Calculated properties

| formula | space group | theory | DOS within ~0.2 eV of E_F [states/eV per atom] |
|---|---|---|---|
| Bi2Se2Te | I4/mmm | DFT-PBEsol | 0.322 |